CrCu3 (space group Pm-3m, No. 221) | optB86b-vdW | density of states within about 0.4 eV of the Fermi level: 0.483 states/eV per atom | largest spin moment on one atom: 3.435 μB
Lu2Sc2InN5 (space group R3m, No. 160) | HISS | theoretical band gap: 1.99 eV
Hg6S5Se (space group P31m, No. 157) | DFT (PBEsol) | elastic constant C44: 12.90 GPa | Poisson's ratio (Hill average): 0.380 | longitudinal speed of sound in a polycrystal: 3.193 km/s | transverse speed of sound in a polycrystal: 1.407 km/s | elastic Debye temperature: 159.8 K
Be2Sn2P3As (space group C2), +2.4% biaxial strain in the (001) plane, other dimensions held | DFT (PBEsol) (remark: doubtful) | mean electronic relative permittivity: 12.05 | long-wavelength refractive index (mean over directions): 3.471
VGeAs (space group I4mm, No. 107) | DFT (r2SCAN) | density: 7.486 g/cm³ | mean distance to the nearest neighbour: 2.598 Å | lattice constant a: 3.274 Å | lattice constant c: 8.214 Å | mean distance from the V site to its 10 nearest neighbours: 2.685 Å
YTiB4 (space group Immm, No. 71) | MS2 | density of states within about 0.2 eV of the Fermi level: 0.244 states/eV per atom
BeCd4SSe4 (space group R3m, No. 160) | hybrid DFT (HSE06) | elastic Debye temperature: 207.6 K
ordered Na0.5K1.5S (space group P-4m2, No. 115) | DFT (PBEsol) | elastic constant C13: 13.32 GPa | elastic constant C33: 39.54 GPa | elastic constant C44: 5.99 GPa | Poisson's ratio (Hill average): 0.327 | longitudinal speed of sound in a polycrystal: 4.254 km/s | transverse speed of sound in a polycrystal: 2.157 km/s